First-principles data

DFT-r2SCAN predicts that Ti2NbRh5 [Pbam] has an ω_p of 2.83 eV, an rms band velocity at the Fermi level of 3.48 ×10⁵ m/s, a product of electrical resistivity ρ and carrier mean free path λ of 22.9 ×10⁻¹⁶ Ω m², a smallest principal plasma frequency of 2.55 eV, a largest principal value of ω_p of 3.15 eV and a ρ × λ (best axis) of 18.8 ×10⁻¹⁶ Ω m². DFT-r2SCAN predicts that HfNbMn2 [P4/mmm] has an ω_p of 2.86 eV, an rms band velocity at the Fermi level of 3.19 ×10⁵ m/s, a product of electrical resistivity ρ and carrier mean free path λ of 21.9 ×10⁻¹⁶ Ω m², a smallest principal plasma frequency of 2.02 eV, a largest principal value of ω_p of 3.20 eV and a ρ × λ (best axis) of 18.7 ×10⁻¹⁶ Ω m². DFT-r2SCAN gives Y3Rh7Pt2 [R-3m] an ω_p of 3.48 eV, an rms band velocity at the Fermi level of 3.45 ×10⁵ m/s, a product of electrical resistivity ρ and carrier mean free path λ of 15.0 ×10⁻¹⁶ Ω m², a smallest principal plasma frequency of 3.31 eV, a largest principal value of ω_p of 3.56 eV and a ρ × λ (best axis) of 14.9 ×10⁻¹⁶ Ω m². DFT-r2SCAN predicts that ZrTi5N6 [C2/m] has an ω_p of 6.58 eV, an rms band velocity at the Fermi level of 6.35 ×10⁵ m/s, a product of electrical resistivity ρ and carrier mean free path λ of 7.54 ×10⁻¹⁶ Ω m², a smallest principal plasma frequency of 6.28 eV, a largest principal value of ω_p of 6.75 eV and a ρ × λ (best axis) of 7.19 ×10⁻¹⁶ Ω m². DFT-r2SCAN gives YCu2 [P6/mmm] an ω_p of 5.53 eV, an rms band velocity at the Fermi level of 6.48 ×10⁵ m/s, a product of electrical resistivity ρ and carrier mean free path λ of 11.0 ×10⁻¹⁶ Ω m², a smallest principal plasma frequency of 4.51 eV, a largest principal value of ω_p of 5.97 eV and a ρ × λ (best axis) of 9.79 ×10⁻¹⁶ Ω m². DFT-r2SCAN gives Ti3Pd3Au2 [P4/mmm] an ω_p of 2.85 eV, an rms band velocity at the Fermi level of 2.66 ×10⁵ m/s, a product of electrical resistivity ρ and carrier mean free path λ of 17.4 ×10⁻¹⁶ Ω m², a smallest principal plasma frequency of 1.71 eV, a largest principal value of ω_p of 3.27 eV and a ρ × λ (best axis) of 13.0 ×10⁻¹⁶ Ω m². DFT-r2SCAN gives Cu3SnSe3S [Cm] an ω_p of 2.91 eV, an rms band velocity at the Fermi level of 3.84 ×10⁵ m/s, a product of electrical resistivity ρ and carrier mean free path λ of 23.4 ×10⁻¹⁶ Ω m², a smallest principal plasma frequency of 2.89 eV, a largest principal value of ω_p of 2.95 eV and a ρ × λ (best axis) of 23.1 ×10⁻¹⁶ Ω m². DFT-r2SCAN predicts that MgIr2Ga [P4/mmm] has an ω_p of 6.76 eV, an rms band velocity at the Fermi level of 10.5 ×10⁵ m/s, a product of electrical resistivity ρ and carrier mean free path λ of 11.5 ×10⁻¹⁶ Ω m², a smallest principal plasma frequency of 6.33 eV, a largest principal value of ω_p of 6.96 eV and a ρ × λ (best axis) of 10.8 ×10⁻¹⁶ Ω m². DFT-r2SCAN gives Sc2Ru3Si4 [C2/c] an ω_p of 1.07 eV, an rms band velocity at the Fermi level of 1.22 ×10⁵ m/s, a product of electrical resistivity ρ and carrier mean free path λ of 57.2 ×10⁻¹⁶ Ω m², a smallest principal plasma frequency of 1.00 eV, a largest principal value of ω_p of 1.13 eV and a ρ × λ (best axis) of 53.7 ×10⁻¹⁶ Ω m². DFT-r2SCAN gives SrRhAgP [P4/nmm] an ω_p of 4.16 eV, an rms band velocity at the Fermi level of 6.36 ×10⁵ m/s, a product of electrical resistivity ρ and carrier mean free path λ of 21.1 ×10⁻¹⁶ Ω m², a smallest principal plasma frequency of 2.21 eV, a largest principal value of ω_p of 4.84 eV and a ρ × λ (best axis) of 16.2 ×10⁻¹⁶ Ω m². DFT-r2SCAN gives Hf2IrAl3 [P63/mmc] an ω_p of 3.42 eV, an rms band velocity at the Fermi level of 3.85 ×10⁵ m/s, a product of electrical resistivity ρ and carrier mean free path λ of 18.3 ×10⁻¹⁶ Ω m², a smallest principal plasma frequency of 2.28 eV, a largest principal value of ω_p of 4.96 eV and a ρ × λ (best axis) of 9.16 ×10⁻¹⁶ Ω m². DFT-r2SCAN predicts that Sc6SbAs2Te3 [C2/m] has an ω_p of 2.61 eV, an rms band velocity at the Fermi level of 3.92 ×10⁵ m/s, a product of electrical resistivity ρ and carrier mean free path λ of 30.3 ×10⁻¹⁶ Ω m², a smallest principal plasma frequency of 2.03 eV, a largest principal value of ω_p of 3.17 eV and a ρ × λ (best axis) of 20.9 ×10⁻¹⁶ Ω m². r2SCAN+rVV10 gives NaReBr6 [C2/m] an ω_p of 0.93 eV, an rms band velocity at the Fermi level of 1.48 ×10⁵ m/s, a product of electrical resistivity ρ and carrier mean free path λ of 88.9 ×10⁻¹⁶ Ω m², a smallest principal plasma frequency of 0.69 eV, a largest principal value of ω_p of 1.27 eV and a ρ × λ (best axis) of 52.4 ×10⁻¹⁶ Ω m². DFT-r2SCAN gives Zr3Fe [C2/m] an ω_p of 2.40 eV, an rms band velocity at the Fermi level of 2.19 ×10⁵ m/s, a product of electrical resistivity ρ and carrier mean free path λ of 20.3 ×10⁻¹⁶ Ω m², a smallest principal plasma frequency of 1.53 eV, a largest principal value of ω_p of 3.45 eV and a ρ × λ (best axis) of 10.7 ×10⁻¹⁶ Ω m². r2SCAN+rVV10 gives C2H12FeN10O6 [P-1] an ω_p of 0.67 eV, an rms band velocity at the Fermi level of 1.72 ×10⁵ m/s, a product of electrical resistivity ρ and carrier mean free path λ of 205 ×10⁻¹⁶ Ω m², a smallest principal plasma frequency of 0.12 eV, a largest principal value of ω_p of 1.14 eV and a ρ × λ (best axis) of 72.4 ×10⁻¹⁶ Ω m². DFT-r2SCAN predicts that La4NbN5 [I4] has an ω_p of 3.34 eV, an rms band velocity at the Fermi level of 4.72 ×10⁵ m/s, a product of electrical resistivity ρ and carrier mean free path λ of 21.1 ×10⁻¹⁶ Ω m², a smallest principal plasma frequency of 3.04 eV, a largest principal value of ω_p of 3.88 eV and a ρ × λ (best axis) of 16.2 ×10⁻¹⁶ Ω m².